First-principles data

amorphous InGaZnO4 of low density (4.75 g/cm³), O atom (neighbours In at 2.09 Å (which has 5 O), In at 2.12 Å (5 O), In at 2.15 Å (4 O); 2.46 Å from the defect) at an O vacancy (charge 0; the missing O was bonded to 3 In; nearest metals In at 1.7 Å, In at 1.9 Å, In at 2.0 Å, Zn at 3.1 Å and Zn at 3.4 Å), 1 eV broadening, energy scale calibrated to ZnO's measured peak by r2SCAN with a full core hole (remark: such values missed their lab check; a learned potential made the glass) -> leading-edge position of the O K-edge XAS at σ_abs = 0.25 Mb 530.36 eV, absorption-weighted mean photon energy ⟨E⟩ at the O K edge from 528 to 548 eV 538.17 eV, E_peak (O K-edge XAS, peak 1 of 4) 531.6 eV, photon energy of O K-edge absorption peak 2 of 4 534.5 eV, photon energy at the 3rd of 4 O K-edge absorption maxima 539.1 eV, energy position of peak 4 of 4 in the O K-edge X-ray absorption near-edge structure 541.3 eV
a-GaZnO (Ga:Zn = 2:1), O atom (neighbours Ga at 1.83 Å (which has 4 O), Ga at 1.88 Å (4 O), Zn at 2.06 Å (4 O); 2.06 Å from the defect) at an O vacancy (charge +2; the missing O was bonded to 3 Ga; nearest metals Ga at 2.1 Å, Ga at 2.1 Å, Ga at 2.6 Å, Ga at 2.8 Å and Zn at 2.9 Å), 1 eV broadening, energy scale calibrated to ZnO's measured peak by r2SCAN with half a core hole (remark: such values missed their lab check; a learned potential made the glass) -> leading-edge position of the O K-edge XAS at σ_abs = 0.25 Mb 532.44 eV, absorption-weighted mean photon energy ⟨E⟩ at the O K edge from 528 to 548 eV 538.91 eV, position of the only O K-edge absorption peak 537.7 eV
In2O3 (amorphous), O atom (of a hydroxyl; neighbours In at 2.12 Å (which has 5 O), In at 2.19 Å (6 O); H at 0.988 Å; 0.99 Å from the defect) at interstitial H (charge +1; as a hydroxyl; nearest metals In at 2.5 Å, In at 2.6 Å, In at 2.7 Å, In at 2.8 Å and In at 3.0 Å), 1 eV broadening, energy scale calibrated to ZnO's measured peak by r2SCAN with a full core hole (remark: such values missed their lab check; a learned potential made the glass) -> leading-edge position of the O K-edge XAS at σ_abs = 0.25 Mb 533.02 eV, absorption-weighted mean photon energy ⟨E⟩ at the O K edge from 528 to 548 eV 539.40 eV, E_peak (O K-edge XAS, peak 1 of 3) 534.5 eV, photon energy of O K-edge absorption peak 2 of 3 537.0 eV, photon energy at the 3rd of 3 O K-edge absorption maxima 540.6 eV
amorphous In-Ga-Zn oxide (In:Ga:Zn = 3:2:1), O atom (neighbours Ga at 1.81 Å (which has 4 O), Zn at 1.92 Å (4 O), In at 2.07 Å (5 O)), defect-free, quenched sample 2, 1 eV broadening, energy scale calibrated to ZnO's measured peak by r2SCAN with half a core hole (remark: such values missed their lab check; a learned potential made the glass) -> leading-edge position of the O K-edge XAS at σ_abs = 0.25 Mb 532.10 eV, absorption-weighted mean photon energy ⟨E⟩ at the O K edge from 528 to 548 eV 539.26 eV, E_peak (O K-edge XAS, peak 1 of 3) 534.9 eV, photon energy of O K-edge absorption peak 2 of 3 538.1 eV, photon energy at the 3rd of 3 O K-edge absorption maxima 546.1 eV
amorphous mixed oxide of indium, gallium and zinc in the atomic proportions 5:1:3, O atom (neighbours Zn at 1.92 Å (which has 4 O), Zn at 1.97 Å (4 O), Zn at 2.00 Å (4 O), In at 2.32 Å (6 O)), defect-free, quenched sample 5, 1 eV broadening, energy scale calibrated to ZnO's measured peak by r2SCAN with half a core hole (remark: such values missed their lab check; a learned potential made the glass) -> leading-edge position of the O K-edge XAS at σ_abs = 0.25 Mb 531.94 eV, absorption-weighted mean photon energy ⟨E⟩ at the O K edge from 528 to 548 eV 538.79 eV, E_peak (O K-edge XAS, peak 1 of 4) 534.8 eV, photon energy of O K-edge absorption peak 2 of 4 536.6 eV, photon energy at the 3rd of 4 O K-edge absorption maxima 540.0 eV, energy position of peak 4 of 4 in the O K-edge X-ray absorption near-edge structure 542.7 eV
a-InZnO (In:Zn = 1:1), mean spectrum of 8 random O atoms, defect-free, quenched sample 5, 1 eV broadening, energy scale calibrated to ZnO's measured peak by LAK with a full core hole on r2SCAN geometries (remark: such values missed their lab check; a learned potential made the glass) -> leading-edge position of the O K-edge XAS at σ_abs = 0.25 Mb 531.59 eV, absorption-weighted mean photon energy ⟨E⟩ at the O K edge from 528 to 548 eV 538.18 eV, E_peak (O K-edge XAS, peak 1 of 2) 533.6 eV, photon energy of O K-edge absorption peak 2 of 2 537.7 eV
amorphous mixed oxide of indium, gallium and zinc in the atomic proportions 4:1:1, O atom (neighbours Ga at 1.89 Å (which has 5 O), In at 2.27 Å (5 O), In at 2.28 Å (6 O), In at 2.34 Å (7 O)), defect-free, quenched sample 6, 1 eV broadening, energy scale calibrated to ZnO's measured peak by r2SCAN with a full core hole (remark: such values missed their lab check; a learned potential made the glass) -> leading-edge position of the O K-edge XAS at σ_abs = 0.25 Mb 531.95 eV, absorption-weighted mean photon energy ⟨E⟩ at the O K edge from 528 to 548 eV 538.32 eV, E_peak (O K-edge XAS, peak 1 of 2) 533.7 eV, photon energy of O K-edge absorption peak 2 of 2 537.6 eV
amorphous In-Ga-Zn oxide (In:Ga:Zn = 4:2:3), O atom (neighbours Zn at 1.96 Å (which has 4 O), In at 2.02 Å (5 O), In at 2.08 Å (5 O)), defect-free, quenched sample 5, 1 eV broadening, energy scale calibrated to ZnO's measured peak by LAK with a full core hole on r2SCAN geometries (remark: such values missed their lab check; a learned potential made the glass) -> leading-edge position of the O K-edge XAS at σ_abs = 0.25 Mb 530.84 eV, absorption-weighted mean photon energy ⟨E⟩ at the O K edge from 528 to 548 eV 538.46 eV, E_peak (O K-edge XAS, peak 1 of 4) 532.7 eV, photon energy of O K-edge absorption peak 2 of 4 534.8 eV, photon energy at the 3rd of 4 O K-edge absorption maxima 537.4 eV, energy position of peak 4 of 4 in the O K-edge X-ray absorption near-edge structure 540.5 eV